First-principles data

| crystal | space group | case | theory | remark | energy of formation [eV] |
|---|---|---|---|---|---|
| tetragonal TiTaGe | I4/mmm | neutral vacant Ta site (VTa), 30 atoms per supercell, pure elements as reference | DFT (PBEsol) | - | 1.39 |
| rhombohedral Pt4CuAl7 | R3m | neutral Cu antisite on the Al site (CuAl) (site 1 of 7), 48 atoms per supercell, pure elements as reference | AM05 | doubtful: it includes the strain energy of another functional's geometry | 1.52 |